{"compound": "B6MoV2", "space_group": "P6/mmm, hexagonal", "method": "HSE06", "electronic density of states near the Fermi level (within about 0.2 eV) [states/eV per atom]": 0.248}
{"compound": "BaSiZn2", "space_group": "R-3m, rhombohedral", "method": "r²SCAN+rVV10", "electronic density of states near the Fermi level (within about 0.2 eV) [states/eV per atom]": 0.563, "⟨v_F⟩ [10⁵ m/s]": 5.260}
{"compound": "LaScSe2", "space_group": "R3m", "method": "mBEEF", "electronic density of states near the Fermi level (within about 0.2 eV) [states/eV per atom]": 0.379, "⟨v_F⟩ [10⁵ m/s]": 3.005}
{"compound": "Ge2Y", "space_group": "P6/mmm, hexagonal", "system": "on the lattice of YSi2", "method": "LDA", "electronic density of states near the Fermi level (within about 0.2 eV) [states/eV per atom]": 0.531, "⟨v_F⟩ [10⁵ m/s]": 7.295}
{"compound": "AlPdRhZn", "space_group": "P4mm, tetragonal", "system": "+1.5% uniaxial strain along [110]", "method": "HSE06", "electronic density of states near the Fermi level (within about 0.2 eV) [states/eV per atom]": 0.210, "⟨v_F⟩ [10⁵ m/s]": 8.217, "energy relative to the unstrained structure [meV per atom]": 2.308, "uniaxial stress σ (positive in tension) [GPa]": 3.535}
{"compound": "RhZr2", "space_group": "I4/mcm", "method": "r2SCAN", "electronic density of states near the Fermi level (within about 0.2 eV) [states/eV per atom]": 1.290}
{"compound": "CaPdLiZn", "space_group": "R3m", "method": "HSE06", "electronic density of states near the Fermi level (within about 0.2 eV) [states/eV per atom]": 0.398, "⟨v_F⟩ [10⁵ m/s]": 7.532}
{"compound": "PtRuW2", "space_group": "Cmmm, orthorhombic", "method": "HSE06", "electronic density of states near the Fermi level (within about 0.2 eV) [states/eV per atom]": 0.398, "⟨v_F⟩ [10⁵ m/s]": 7.124}
{"compound": "Al5Rh4Ru", "space_group": "P4/mmm, tetragonal", "method": "HSE12", "electronic density of states near the Fermi level (within about 0.2 eV) [states/eV per atom]": 0.133}
{"compound": "SnZnZr6", "space_group": "P-6m2, hexagonal", "method": "r2SCAN", "electronic density of states near the Fermi level (within about 0.2 eV) [states/eV per atom]": 0.782}
{"compound": "YZn3Al4", "space_group": "P4/mmm", "method": "LDA", "electronic density of states near the Fermi level (within about 0.2 eV) [states/eV per atom]": 0.202}
{"compound": "ScPtC2", "space_group": "P4/nmm", "method": "optB88-vdW", "electronic density of states near the Fermi level (within about 0.2 eV) [states/eV per atom]": 0.313}
{"compound": "La2PtNiB2N2", "space_group": "P-4m2", "method": "HSE06", "electronic density of states near the Fermi level (within about 0.2 eV) [states/eV per atom]": 0.293, "shear modulus (VRH average) [GPa]": 86.85, "Young's modulus E in the Hill approximation [GPa]": 222.6, "second-order elastic constant C11 [GPa]": 257.1, "second-order elastic constant C12 [GPa]": 137.3, "second-order elastic constant C13 [GPa]": 104.1}
{"compound": "CGeSi2", "space_group": "Pmm2, orthorhombic", "system": "-0.75% uniaxial strain along [010]", "method": "GFN1-xTB (tight binding)", "electronic density of states near the Fermi level (within about 0.2 eV) [states/eV per atom]": 0.107, "energy relative to the unstrained structure [meV per atom]": 0.321, "uniaxial stress σ (positive in tension) [GPa]": -0.953}
{"compound": "AsSc2Te", "space_group": "R-3m, rhombohedral", "method": "PBEsol", "electronic density of states near the Fermi level (within about 0.2 eV) [states/eV per atom]": 0.449, "⟨v_F⟩ [10⁵ m/s]": 4.857}
{"compound": "Ag2GeSSe2", "space_group": "Imm2, orthorhombic", "method": "r²SCAN+SOC", "electronic density of states near the Fermi level (within about 0.2 eV) [states/eV per atom]": 0.140}